LiZrRhSi (space group F-43m, No. 216) | WC | harmonic mean of the directional hole effective masses: 0.948 m_e | G<sub>VRH</sub>: 74.15 GPa | VRH-averaged elastic modulus E: 191.6 GPa | elastic tensor component C<sub>11</sub>: 218.8 GPa | elastic tensor component C<sub>12</sub>: 121.0 GPa
Ta<sub>2</sub>Nb<sub>2</sub>SiC<sub>2</sub> (space group R3m, No. 160), R3m order with 43% unlike pairs | PBEsol | V/N: 14 Å³ per atom
MnFeCo<sub>16</sub> (space group C2/m, No. 12) | r2SCAN | ΔH<sub>f</sub>: 0.0 eV/atom
MnFe5CoNi (space group Immm), +3% biaxial strain in the (001) plane, other dimensions held | MEAM (force field) | strain energy E<sub>s</sub>: 23.03 meV atom⁻¹ | avg. in-plane stress (+ = tension): 9.774 GPa
Ta<sub>3</sub>VRh<sub>2</sub> (space group Fmm2, No. 42) | HSE06 | density of states within about 0.2 eV of the Fermi energy: 0.530 states/eV per atom
SrB2MnO6 (space group R-3), spins up-up-down | vdW-DF2 | net magnetization: 0.1 μB per atom
HfNbS<sub>2</sub>Te<sub>2</sub> (space group P3m1, No. 156) | MS-PBEl | density of states within about 0.2 eV of the Fermi energy: 0.591 states/eV per atom
CrAu<sub>2</sub> (space group I4/mmm, No. 139), +1.2% uniaxial strain along [001] | PBEsol | net magnetization: 0.0 μB per atom
ordered Mg<sub>0.5</sub>Zn<sub>0.25</sub>Hg<sub>0.25</sub>S<sub>0.25</sub>Se<sub>0.75</sub> (space group Pm, No. 6) | HSE06 | a: 6.760 Å | lattice parameter b: 4.150 Å | unit-cell parameter c: 7.216 Å | crystal density: 4.787 g cm⁻³ | average nearest-neighbor distance: 2.477 Å | conventional-cell β: 90.02 deg
B2AsSb (space group R3m) | HSE06 | ΔH<sub>f</sub>: 0.2 eV/atom
MgCu<sub>2</sub>SiSe<sub>4</sub> (space group Pmn2<sub>1</sub>, No. 31) | r2SCAN | theoretical minimum direct band gap: 1.349 eV
1T-VSe<sub>2</sub> (space group P-3m1, No. 164), at 0.5 GPa | HSE06+D3(BJ) | theoretical E<sub>g</sub>: 0.0 eV
Cu<sub>3</sub>FeSe<sub>2</sub>S<sub>2</sub> (space group Cmm2, No. 35) | r2SCAN | theoretical E<sub>g</sub>: 0.0 eV
CdZn<sub>2</sub>O<sub>3</sub> (space group I-4m2, No. 119) | HSE06@PBE | theoretical E<sub>g</sub>: 1.7 eV
SnMoS4, sheet | HSE06 | ionization potential (IP): 6.0 eV
Al<sub>3</sub>TeSe<sub>2</sub> (space group C2/m, No. 12) | HSE06+D3 | crystal density: 3.638 g cm⁻³ | average nearest-neighbor distance: 2.489 Å | a: 17.68 Å | lattice parameter b: 3.864 Å | unit-cell parameter c: 10.33 Å | conventional-cell β: 108.6 deg
Y3Al3Ta2O14 (space group C2) | r2SCAN | ΔH<sub>f</sub>: -3.4 eV/atom
HfZrN2 (space group P-6m2) | MS-PBEl | density of states within about 0.2 eV of the Fermi energy: 0.261 states/eV per atom
KCaNb<sub>2</sub>O<sub>6</sub> (space group Cmmm, No. 65), +4.5% shear strain between [010] and [001] | BEEF-vdW | density of states within about 0.2 eV of the Fermi energy: 0.189 states/eV per atom
PtCuAl (space group Imma, No. 74) | r2SCAN | a: 4.707 Å | lattice parameter b: 5.204 Å | unit-cell parameter c: 6.562 Å | crystal density: 11.80 g cm⁻³ | average nearest-neighbor distance: 2.491 Å | shortest bond length from Pt to its first coordination sphere: 2.718 Å
In<sub>2</sub>HfBr<sub>2</sub>I<sub>4</sub> (space group C2/m, No. 12) | r2SCAN | theoretical minimum direct band gap: 2.402 eV
double perovskite Ba2YSbO6 (space group Fm-3m), +6.75% shear strain between [110] and [001] | r2SCAN | strain energy E<sub>s</sub>: 16.38 meV atom⁻¹ | shear stress τ: 5.175 GPa
LiScPb<sub>2</sub>O<sub>6</sub> (space group R3, No. 146) | PBEsol | theoretical minimum direct band gap: 1.271 eV
ScCu<sub>2</sub>Al<sub>3</sub> (space group P6/mmm, No. 191), on the lattice of YCu2Al3 | PBEsol | average nearest-neighbor distance: 2.610 Å | mean Sc-site bond distance (CN = 18): 3.232 Å
CdSe (space group P4<sub>2</sub>/mnm, No. 136), +3% biaxial strain in the (100) plane | PBE0 | theoretical E<sub>g</sub>: 2.0 eV; vs measured: unstrained CdSe (P63mc): band gap = 1.74 eV (300 K)
InAl<sub>2</sub>N<sub>2</sub>Sb (space group P3m1, No. 156) | r2SCAN+rVV10 | density of states within about 0.2 eV of the Fermi energy: 0.209 states/eV per atom
ordered Mo<sub>0.25</sub>W<sub>0.75</sub>S<sub>0.25</sub>Se<sub>1.75</sub> (space group P3m1, No. 156) | r2SCAN+D3(BJ) | V/N: 20 Å³ per atom
Au<sub>2</sub>Cr<sub>2</sub>O<sub>7</sub> (space group C2/m, No. 12) | SevenNet-0 (machine-learned potential) (remark: doubtful: it relaxed to a cell whose proportions differ from the given one's by over 8%) | bulk elastic modulus: 27 GPa
CdGeTeO<sub>6</sub> (space group P-31m, No. 162) | PBEsol | V/N: 13 Å³ per atom
rock-salt HfN (space group Fm-3m, No. 225) | r2SCAN | density of states within about 0.2 eV of the Fermi energy: 0.298 states/eV per atom | Fermi-surface average of v<sub>F</sub>: 11.05 10⁵ m/s
ZrCo7 (space group P-6m2) | MS-PBEl (remark: doubtful: it includes the strain energy of another functional's geometry) | ΔH<sub>f</sub>: 0.0 eV/atom
SnZnSeTe (space group P63mc) | HSE06 (remark: doubtful: it includes the strain energy of another functional's geometry) | ΔH<sub>f</sub>: -0.4 eV/atom